Calculated properties

compound; symmetry; functional; theoretical band gap [eV]
Mg3HgO4; Imm2; RS-DDH; 2.73
tetragonal BaInAlTe4; P4/nbm; r²SCANh+SOC; 1.54